DFT results

DFT-r2SCAN run on N deposited randomly on bcc Mo(211) to an areal density of 8.2 atoms nm⁻² and annealed, ensemble average over 2 supercells, each 146 Å² in surface area (remark: not checked against measurements) finished: k∥-conserving fraction of electron reflection = 0.30, fraction of electrons undergoing interband reflection = 0.45
DFT-r2SCAN run on AlN/Cu(111) interface with fcc Cu and a thin melt-quenched AlN layer, surface cell of 89 Å², layer of 43 atoms/nm², ensemble average over 2 samples (remark: not checked against measurements; a learned potential made the layer; a lower electronic state was found but not used) finished: k∥-conserving fraction of electron reflection = 0.48, fraction of electrons undergoing interband reflection = 0.00